DFT results

the gas-phase dissociative ionization e⁻ + Cu(NEt2) → Cu⁺ + NEt2 + 2 e⁻
functional: ωB97M-V//ωB97X-D3(BJ)
remark: not checked against measurements
thermodynamic threshold energy at 0 K: 9.67 eV

gaseous TiCl(NMe2)2⁻, triplet, anion of: chlorobis(dimethylamido)titanium
functional: ωB97X-D3(BJ)
remark: a ground state's spin is unsure
lowest Hirshfeld spin population of any NMe2 ligand: 0.05
highest sum of Hirshfeld atomic spin populations over one dimethylamido ligand: 0.09

Chevrel LiMo$_{6}$S$_{8}$, r2SCAN structure
functional: r2SCAN with spin–orbit coupling
ρλ along the a axis at constant λ: 39.4 ×10⁻¹⁶ Ω m²
product of bulk resistivity and electron mean free path for current along c, with constant mean free path: 28.8 ×10⁻¹⁶ Ω m²
product of bulk resistivity and electron mean free path ρ$_{0λ}$ (constant λ, conductivity averaged over directions): 35.1 ×10⁻¹⁶ Ω m²

amorphous InGaZnO$_{4}$ with a low mass density of 5.53 g cm⁻³, O atom (neighbours Ga at 1.85 Å (which has 4 O), Zn at 1.89 Å (4 O), In at 2.10 Å (5 O)), defect-free, quenched sample 3
functional: LAK ΔSCF on r2SCAN geometries
remark: not checked against measurements; a learned potential made the glass
ΔBE(O 1s) relative to the O mean in the defect-free film: -0.18 eV

missing O atom with 2 F atoms added, near the boundary of amorphous HfO$_{2}$ on amorphous In$_{2}$O$_{3}$, 1.3 Å into the amorphous In2O3 from interface 1
functional: HISS
remark: one site in one model; a nearby site is lower; a lower state of another sort isn't counted; a lower structure may be missing; not checked against measurements
binding energy of 2 F relative to free atoms (positive = bound), with the Fermi level at the valence band maximum of amorphous In$_{2}$O$_{3}$: 2.87 eV
energy required to remove 2 F as free atoms, with E$_{F}$ at the mid-gap of amorphous In$_{2}$O$_{3}$: 5.83 eV
energy required to remove 2 F as free atoms, with E$_{F}$ at the CBM of amorphous In$_{2}$O$_{3}$: 8.79 eV

the reaction CH3NH* → CH2NH* + H* on Al-terminated θ-CuAl2(001)
functional: RPBE//rev-vdW-DF2
remark: the barrier may be too low, as DFT didn't follow the whole path
forward barrier E$_{a}$,fwd, referenced to the adsorbed reactant: 1.35 eV

gaseous SiH2MeCl, name: chloro(methyl)silane
functional: PBE0-D3(BJ)//ωB97X-D3(BJ)
remark: not checked against measurements; the ion is at best metastable
VDE (anion): 1.77 eV

the aqueous cleavage of the Si-O bond of Si(OH)3-OSiH3 (a cluster model of SiO2) by HCl, 3 further explicit waters, etchant at 1 mol/L, its parts already together, an alternative to the lowest path found, direct path with no adduct
functional: ωB97M-V/SMD//B3LYP-D4
remark: this method missed its lab check
overall free-energy barrier ΔG‡ (25 °C, largest climb from the reactants or any earlier minimum): 89.4 kJ/mol

amorphous Ga$_{2}$O$_{3}$, O atom (bonded to 3 Ga; 2.76 Å from the defect) at interstitial H (charge -1; as a hydroxyl; nearest metals Ga at 2.4 Å, Ga at 2.6 Å, Ga at 2.7 Å, Ga at 2.8 Å and Ga at 2.9 Å)
functional: HSE06 on r2SCAN geometries
remark: such values missed their lab check; a learned potential made the glass; metals trap two of the electrons, and in HSE06 such forms are almost never as stable as charge +1; includes a lasting rearrangement of the glass
¹⁷O quadrupolar coupling constant C_Q: 5.35 MHz

OH-terminated amorphous Al$_{2}$O$_{3}$ (7.2 OH nm⁻²), reaction Mo(CO)6 → Mo(CO)5* + CO at a full inhibitor layer of pyridine (bound by pyridine → pyridine*; 0.9 per nm²), 1.11 nm² cell, gas at 10 Pa
functional: transition-state theory on optB88-vdW//r2SCAN+rVV10
remark: not checked against measurements; one patch of a glass that a learned potential made; the slab has a lower form; with estimated vibrations
activation energy for reaction out of the adsorbed state from the Arrhenius equation at 250 °C: 1.05 eV
log10 of the first-order rate constant for reaction of the adsorbed species, in s⁻¹, at 250 °C: 2.2
common logarithm of the rate coefficient for the reverse process (per second) at 250 °C: 7.3
log10 of the reaction probability at 250 °C: -5.4

bare bixbyite In$_{2}$O$_{3}$(111) surface, reaction In* + BCl3(g) → [1 B in In's place]* + InCl3(g) at a top In atom (originally bonded to 5 O), 1.78 nm² cell
functional: HSE06-D3(BJ)//r2SCAN+rVV10
remark: not checked against measurements
calculated reaction energy of the conversion reaction: -0.03 eV

the gas-phase dissociation Zr(NH2)3(NMe2) → Zr(NH2)3 + NMe2
functional: PBE0-D3(BJ)//ωB97X-D3(BJ)
remark: not checked against measurements
BDE(0 K): 3.58 eV

cubic copper (space group Fm-3m), F adatom on the (111) surface, unreconstructed, with the A step (close-packed, with a square microfacet), on the vicinal (557) surface with terraces 12.4 Å wide, one F per 7.6 Å of step, with F in the terrace's middle, in an fcc hollow, bonded to 3 Cu of the terrace
functional: PBEsol
vertical distance above the unrelaxed terrace plane: 1.40 Å
shortest F-Cu interatomic distance: 2.06 Å

Si(100)-(2×1) surface made up of H–Si–Si–NH$_{2}$ dimers with all NH$_{2}$ groups on one side of the row, band of the symmetric N-H stretch of NH2 bonded to Si (4 modes per cell), 1.2 nm² cell
functional: rev-vdW-DF2
mean harmonic wavenumber weighted by IR intensity: 3368 1/cm

vacancy of W in free-standing monolayer WSe2 (2H) under 2% biaxial compression
functional: rev-vdW-DF2
preferred charge state when the Fermi level lies at the middle of the band gap: 0.00 e

Ge–Si bond oxidation in Ge(SiH$_{3}$)(OH)$_{2}$-SiH$_{3}$ (SiGe model cluster) by aqueous HO$_{2}$⁻, 4 further explicit waters, etchant at 1 mol/L, multistep oxidation
functional: ωB97M-V/C-PCM//B3LYP-D4
remark: this method missed its lab check
ΔG of the reactant complex vs. separated reactants (25 °C): 0.2 kJ/mol
ΔG$_{TS1}$ relative to the sum of the isolated reactants (Si–O bond making, T = 25 °C): 9.8 kJ/mol
Gibbs free energy of the intermediate (bond intact) relative to the separated reactants at 25 °C: -2.9 kJ/mol
Gibbs energy of the second transition state relative to the separated reactants (Ge-O forms, Ge-Si breaks, O-O breaks and H transfer, 25 °C): 3.7 kJ/mol
ΔG$_{PC}$ relative to isolated reactants (T = 25 °C): -473.7 kJ/mol

adsorbate-free Co(0001) surface, ordered monolayer of the phosphonic acid C4H11O3P (R-PO(OH)2 → RPO3* + H2, R = butyl), 4.76 molecules per nm², 1 per cell
functional: rev-vdW-DF2
total number of gauche linkages in the tails: 0 per cell
avg. no. of bonds to substrate: 6 per molecule
mean bond length between adsorbate O and surface Co: 2.10 Å

non-crystalline SiC hydrogenated to 42 at.% H (cell formula Si$_{40}$C$_{44}$H$_{60}$), one CH4 molecule, at one cell's bottleneck, centred 1.1 Å from the nearest atom of the undisturbed glass, closest contact H to H 1.73 Å
functional: transition-state theory on r2SCAN+rVV10
remark: not checked against measurements; the glass is a bond-switching model; uncertain by an order of magnitude or more; a real film may be far more permeable
decimal logarithm of the permeability P (mol m⁻¹ s⁻¹ Pa⁻¹) of that simulation cell in the dilute-gas limit at 25 °C: -64.1
decimal logarithm of the permeability P (mol m⁻¹ s⁻¹ Pa⁻¹) of that simulation cell in the dilute-gas limit at 200 °C: -46.2
decimal logarithm of the permeability P (mol m⁻¹ s⁻¹ Pa⁻¹) of that simulation cell in the dilute-gas limit at 400 °C: -37.1

gaseous Mo(C5H4tBu)2Cl2, from the crystal with space group P21
functional: rev-vdW-DF2
net dipole moment: 6.40 D
harmonic frequency of the softest vibrational mode: 25 1/cm
⟨Mo–Cl⟩: 2.457 Å
⟨Mo–C⟩: 2.331 Å

In-Ga-Zn oxide (amorphous, 1:2:1 metal atomic ratio), Ga atom (bonded to 4 O; 3.41 Å from the defect) at an O vacancy (charge 0; the missing O was bonded to 3 In; nearest metals In at 1.8 Å, In at 2.0 Å, In at 2.6 Å, Ga at 3.4 Å and Ga at 4.0 Å)
functional: HSE06 on r2SCAN geometries
remark: such values missed their lab check; a learned potential made the glass; includes a lasting rearrangement of the glass
⁷¹Ga quadrupole coupling constant (C_Q): -13.8 MHz

an interstitial O2 molecule in amorphous Ga-Zn oxide (Ga:Zn = 1:1), at a site beside a void where it rests at charge 0 as a triplet O2 molecule, with O bonded to no metal, and O bonded to no metal
functional: HSE06 (relaxed in HSE06)
remark: a learned potential made the glass; not checked against measurements, and a related check on crystals missed; one site in one model
E$_{c}$ − ε(0/-): 0.70 eV

hexagonal LiHg$_{3}$ (space group P6$_{3}$/mmc), r2SCAN structure
functional: LAK
ρλ along the a axis at constant λ: 15.9 ×10⁻¹⁶ Ω m²
product of bulk resistivity and electron mean free path for current along c, with constant mean free path: 11.1 ×10⁻¹⁶ Ω m²
product of bulk resistivity and electron mean free path ρ$_{0λ}$ (constant λ, conductivity averaged over directions): 13.9 ×10⁻¹⁶ Ω m²

gas-phase reaction Si(CH3)3(OCH3) + Si(NH2)4 → Si(CH3)3(NHSi(NH2)3) + CH3OH, second reactant: a molecular model of an amino group; surface modeled: silicon nitride
functional: ωB97X-D3(BJ)
entropy of reaction at 298 K and 1 bar: -2.1 J/(mol K)
ΔZPVE from reactants to products: -0.6 kJ/mol

BH$_{2}$(ads) on Mo(321)
functional: r2SCAN+rVV10//rev-vdW-DF2
remark: the same calculation in rev-vdW-DF2 missed its lab check
reaction energy of formation from gaseous BH$_{3}$ and gaseous H$_{2}$: -2.96 eV

monoclinic hafnium dioxide, interstitial manganese atom, in the lowest form on its migration path
functional: HSE06
remark: a rival form or path lies close; not checked against measurements
charge-state +3 relaxation volume, Fermi level pinned to the valence band edge: 9.1 Å3
relaxation volume ΔV$_{rel}$ of the +3 charge state, Fermi energy at the conduction band edge: 9.3 Å3

the reaction Co(acac)2* → Co(CH3C(O)CHC(CH2)O)(acac)* + H* on Co/Si-terminated CoSi(100), acac: acetylacetonate
functional: rev-vdW-DF2
transition-state C–H bond length for the bond being broken: 1.59 Å
abs(ν$_{imag}$) at the TS, rigid slab: 792 1/cm
transition-state net Bader charge of the adsorbate: -0.61 e
E$_{ZPE}$(TS) − E$_{ZPE}$(IS): -0.12 eV

D8m pentavanadium trisilicide, r2SCAN structure
functional: HSE06
Sharvin conductance per unit area through the (001) plane: 0.235 ×10¹⁵ S/m²
Sharvin conductance per unit area through the (100) plane: 0.208 ×10¹⁵ S/m²
Sharvin conductance per unit area through the (110) plane: 0.217 ×10¹⁵ S/m²
Sharvin conductance per unit area through the (101) plane: 0.237 ×10¹⁵ S/m²
Sharvin conductance per unit area through the (111) plane: 0.238 ×10¹⁵ S/m²

wurtzite aluminum nitride (space group P6$_{3}$mc), platinum-on-aluminum substitution, charge -3, Pt relaxed off the site, no free-carrier scattering, averaged over directions
functional: r2SCAN + T-matrix and Boltzmann transport
remark: this method missed its lab check on dopants that give free carriers; the defect's scattering is probably a little low
κ$_{ph}$ (T = 300 K, n$_{def}$ = 1 × 10¹⁷ cm⁻³): 339 W/m-K
k$_{L}$ (300 K, defect conc. 1e18 cm⁻³): 310 W/m-K
phonon thermal conductivity at 300 K and a defect density of 1 × 10¹⁹ cm⁻³: 215 W/m-K
lattice thermal conductivity at 300 K for a defect concentration of 1 × 10²⁰ cm⁻³: 76.8 W/m-K

bare Ta(110) slab, surface Ta atom (bonded to 10 Ta, and to O of the adsorbate; level with the adsorbate-free surface's top heavy atom; one of 2 alike) beside reacted EtOH (split into C2H5O (on Ta) and H (on Ta)), coverage 0.81 per nm²
functional: PBEsol ΔSCF on r2SCAN+rVV10 geometries
remark: other products may be lower
Ta 4f7/2 core-level binding energy (CLBE, Fermi-level reference, aligned to one measured peak): 22.03 eV
tantalum 4f7/2 core-electron binding energy shift (ΔCEBE) from the same level in the substrate: 0.46 eV

the reaction SiFI* → SiI* + F* on Si-terminated tetragonal WSi2(112)
functional: r2SCAN+rVV10//rev-vdW-DF2
remark: the same calculation in rev-vdW-DF2 missed its lab check
forward barrier E$_{a}$,fwd, referenced to the adsorbed reactant: 0.83 eV

the reaction CH3CO* + O* → CH2CO* + OH* on W(110)
functional: harmonic transition-state theory on optB88-vdW//rev-vdW-DF2
remark: the same calculation in rev-vdW-DF2 missed its lab check on barriers
log10 of the forward rate constant in site⁻¹ s⁻¹ at 200 °C and unit coverages: -3.0
log10 of the forward rate constant in site⁻¹ s⁻¹ at 300 °C and unit coverages: -0.3
log10 of the forward rate constant in site⁻¹ s⁻¹ at 400 °C and unit coverages: 1.5
lg(k$_{rev}$/s⁻¹) at 300 °C, site-normalised, unit coverages: 9.4

wurtzite GaN alloyed with In at 33.3% of the cation sites, (0001) film at -2% biaxial strain, one quasi-random Ga32In16N48 cell
functional: PBEsol
remark: not checked against measurements
longitudinal sound velocity v$_{33}$^D: 7.29 km s⁻¹